Calculated properties

Q: What does rev-vdW-DF2 give for Sn2SeTe [Pmn21]?
A: The theoretical energy gap is 0.3 eV.

Q: What does HSE06@PBE give for a 2D form of As1 Se1 Sn1?
A: The theoretical energy gap is 2.4 eV.

Q: What does SCAN give for La1 O2 S1 Ti1 [P4/mmm, tetragonal]?
A: The theoretical energy gap is 0.0 eV.

Q: What does LDA+SOC give for B2 AuCd [Pm-3m, cubic] (+1.6% (001) biaxial strain)?
A: The theoretical energy gap is 0.0 eV.

Q: What does BLYP give for Al2 Bi1 O6 Sc1 [I-42m, tetragonal] (at 16 GPa)?
A: The theoretical energy gap is 3.0 eV.

Task: estimate the PBE0@PBE result for Mo1 O4 W1 [Cm, monoclinic].
Answer: theoretical energy gap 2.2 eV

Task: estimate the RPBE+D3 result for Ga1 In5 N6 [P3m1, trigonal] (+2.4% uniaxial deformation along [0001]).
Answer: theoretical energy gap 0.0 eV

Task: estimate the GW (G0W0@PBE) result for 2H-MoTe2 [P6_3/mmc, hexagonal].
Answer: theoretical energy gap 1.0 eV
In the lab, it shows a band gap of 1.04 eV (unstrained, layered flake in photodetector).